Crystal; Symmetry; Theory; Bulk modulus K [GPa]
SnPtS4; Imma; DFT (PBEsol); 45
Zn₅S₃Te₂; C2; DFT (PBEsol); 65